Calculations on Sn at the Ga position (site 1 of 5) in orthorhombic Ba2CuGa7 [C222] (1 in every 21 substituted) with hybrid DFT (HSE06) yield a density of states within about 0.4 eV of the Fermi energy of 0.281 states/eV per atom.

With hybrid DFT (HSE06), we obtain for monoclinic CuTa5 [C2/m] a density of states within about 0.2 eV of the Fermi energy of 0.665 states/eV per atom.

Calculations on Mg2InN [P63/mmc] with PET-OMAD-S (machine-learned potential) yield a softest optical mode frequency at q = 0 (negative if unstable) of 31.80 1/cm.

With hybrid DFT (HSE06), we obtain for triclinic Mg4N11PSc4Sn4 [P1] (two solute atoms near each other) (remark: doubtful: the reference from which the result counts may be unsound) a defect pairing energy (negative when pairing is favourable) of 0.103 eV.

Calculations on BaSrNi2O6 [P-6m2] with TM (remark: doubtful: the cell and its end members may not have kept one structure) yield a BaNiO3–SrNiO3 mixing energy (P63/mmc endmembers as reference) of 11.12 meV per atom.

With DFT (PBEsol), we obtain for cubic InNi2Sn3 [Pn-3m] a density of states within about 0.4 eV of the Fermi energy of 0.348 states/eV per atom and a highest Γ-point phonon frequency of the simulation cell of 194.0 1/cm.

With DFT (PBEsol), we obtain for the (110) tetragonal AlNb2Ru3 surface [P4/mmm] (8.7 Å thick) an E_surf of 2.30 J/m2.

With DFT (r2SCAN), we obtain for C at the N position in rhombohedral Al2Ga4N3P3 [R3] (1 in every 6 substituted) a theoretical energy separation between the highest filled and lowest empty states of 0.000 eV.

Calculations on a neutral missing O atom (site 3 of 4) in monoclinic Gd2O7Si2 [P2_1/c] (cell size N_atoms = 44) with SOGGA yield a total spin moment m_s of the cell of 56 μ_B and a highest spin magnetic moment among all atomic sites of 6.786 μ_B.

With LAK, we obtain for S at the Cl position (site 2 of 2) in rhombohedral ClRb [R3m] (with 7.14% sulfur) (remark: doubtful: differences from other cells or methods may come from unequal k-meshes, smearings or other settings) a highest spin magnetic moment among all atomic sites of 0.522 μ_B.

With DFT (r2SCAN), we obtain for As at the Te position (site 1 of 3) in rhombohedral MgTe [R3m] (1 in every 21 substituted) an energy of substitution of 2.25 eV.

With DFT (r2SCAN), we obtain for monoclinic Ge2Hf2Ni [C2/m] a lattice constant a of 9.780 angstrom, a lattice constant b of 3.920 angstrom, a length of lattice vector c of 9.601 angstrom, a density of 11.40 g/cc, a ⟨d_NN⟩ of 2.483 angstrom and a cell angle beta (conventional cell) of 117.4 deg.